{"formula": "rutile TiO2", "case": "Tc substituting for Ti, charge 0, spin 3/2, about D2h symmetry, nucleus: Ti with 6 O at 1.93 to 2.00 Å, 3.57 Å from the atom with the most spin, mean of 4 alike", "xc": "HSE06", "remark": "hardly checked against measurements for such a metal", "⁴⁷Ti principal hyperfine coupling constant (smallest in magnitude) [MHz]": -0.05, "intermediate-magnitude principal value of the ⁴⁷Ti hyperfine tensor [MHz]": -0.17, "⁴⁷Ti principal hyperfine coupling constant (largest in magnitude) [MHz]": -0.62, "a_iso^core(⁴⁷Ti) [MHz]": 0.25}